crystal; symmetry; system; method; result; experiment
trigonal Li₄Ag₄In (10-12); P-3m1; -; r2SCAN; specific surface energy 0.77 J/m^2; -
monoclinic Ba₂SiSe₄; P2₁/m; -; r2SCAN+rVV10; incompressibility 32 GPa; -
HfMoN; P4/nmm; temperature: 1600; PET-MAD; thermal expansion anisotropy (α_max − α_min along the cell axes) from 300 K to 1600 K in MD with a universal potential 3.5 10⁻⁶/K; -
Pr4Pt3Te; Cmcm; -; r2SCAN; "D_calc 9.88 g/cc; decomposition energy ΔEd (compound minus competing phases) 51 meV per atom; DOS(EF) 0.66 per eV per atom"; -
rhombohedral KDySe₂; R-3m; -; r2SCAN+rVV10; incompressibility 43 GPa; -
monoclinic AlHf₆N₃; P2₁/m; -; r2SCAN; volume 15.4 Å³/atom; -
TiRhGe; Pnma; (112) surface; r2SCAN; workfunction 4.59 eV; -
chalcopyrite BeSiAs₂; I-42d; -; DD-r2SCANH with spin-orbit coupling; computed electronic band gap 1.67 eV; -
YCo2B2; I4/mmm; -; RPA on RPBE's orbitals, for r2SCAN's lowest face; RPA surface energy 2.20 J/m^2; -
orthorhombic HfTa₃Ga₂ (021); Fmm2; -; r2SCAN; specific surface energy 2.72 J/m^2; -
monoclinic Fe₄Rh₃ (010); C2/m; -; r2SCAN; specific surface energy 2.28 J/m^2; -
cubic Y₃BCl₃ (310); I4₁32; -; r2SCAN; workfunction 2.51 eV; -
orthorhombic MnFe₃O₅ (130); Cmcm; on: anion; r2SCAN+U; anion-site adsorption energy of CH₃ 0.64 eV; -
cubic GaSi₆₄; P-43m; -; r2SCAN; volume 20.0 Å³/atom; -
monoclinic CaAsS₃; P2₁/c; -; derived from HSE06, and from the study of self-trapping (r2SCAN+rVV10, with the carrier's self-interaction removed), with any spin-orbit correction; computed bandgap with any SOC correction, minus the depth of the hole polaron level 2.46 eV; -
monoclinic Fe₂Ni₅; C2/c; -; r2SCAN; volume 10.9 Å³/atom; -
tetragonal GaTi₈N₄; I4/m; point defect Sᵢ; r2SCAN; "E_bind (single S interstitial) 0.15 eV; effective volume of one added sulfur atom 16.8 Å^3; net cell magnetic moment change ΔM for one added S atom 0.00 Bohr magnetons"; -
CuAuSn; I4/mmm; (001) surface; RPBE; hydrogen adsorption energy calculated with the RPBE functional 0.50 eV; -
tetragonal Ca₅Ge₃; I4/mcm; -; r2SCAN; "D_calc 3.17 g/cc; decomposition energy ΔEd (compound minus competing phases) 1 meV per atom; cohesive energy Ec 3.49 eV atom⁻¹; DOS(EF) 0.20 per eV per atom"; density = 3.16 g/cm³ (Cr5B3 type, single crystal, X-ray density)
orthorhombic NdMn₆Ge₆ (011); Amm2; -; r2SCAN; "r²SCAN adsorption energy of O -0.93 eV; r²SCAN adsorption energy of N -1.25 eV; difference in adsorption energies (N minus O) at the r²SCAN level -0.316 eV"; -
monoclinic LiCdInSe₃ (010); Cm; -; r2SCAN+rVV10; specific surface energy 0.51 J/m^2; -
orthorhombic Nb₃B₄; Immm; -; r2SCAN+rVV10; formation energy -0.85 eV atom⁻¹; -
orthorhombic NaGe₃P₃; Pmc2₁; -; the study of doping limits (r2SCAN, against HSE06's band edges); "upper limit of the Fermi level under n-type doping, measured down from the CBM 0.07 eV; p-type dopability limit above the valence band edge 0.71 eV"; -
tetragonal Sr₂ScCrAsO₃; P4/nmm; -; r2SCAN; incompressibility 89 GPa; -
cubic V₂MoOs; Fm-3m; -; r2SCAN; "elongation of the equilibrium crystal habit 1; flatness of the crystal's equilibrium form 1; percentage area of the main crystallographic form in the equilibrium habit 43 %; Wulff-shape surface energy Σγ_hkl A_hkl/ΣA_hkl 3.364 J/m^2; ΔEf (5 nm particle) -0.010 eV atom⁻¹; Wadell sphericity of the Wulff polyhedron 0.97"; -
ThFe3Al2; Cmmm; (221) surface; r2SCAN; workfunction 3.76 eV; -
triclinic Cu₂ZnSiTeS₃ (20-1); P1; -; HSE06, as a correction to r2SCAN+rVV10; "HSE06 depth of the valence band maximum below the vacuum level 6.00 eV; E_vac − EC (HSE06) 3.57 eV"; -
GeP4Se8; F-43m; -; HSE06; computed electronic band gap 0.60 eV; -
cubic Fe₃Ni₂N (110); P4₁32; -; r2SCAN+rVV10; specific surface energy 2.35 J/m^2; -
cubic Cu₆SnO₈; Fm-3m; -; r2SCAN; volume 12.7 Å³/atom; -
cubic CoPd₆Cu; Fm-3m; -; r2SCAN; net magnetic moment μ 0.49 Bohr magnetons per atom; -
orthorhombic Ti₂GeSi₃; Pmmn; -; r2SCAN, from the Fermi surface; average Drude plasma frequency 2.92 eV; -